Q: What does vdW-DF2 give for a free-standing 2D crystal of CdNi2Cl6?
A: The magnetic moment is 0.44 μB/atom.